Computed values

At the OFR2 level, orthorhombic Ag1 Ca2 (Pnma) shows a DOS within ~0.4 eV of E<sub>F</sub> of 0.776 states/eV per atom.

According to TM, Ga2AlInSe6 (Cm) (remark: doubtful) has a harmonic average of the effective mass of holes over crystal directions of 0.666 m₀.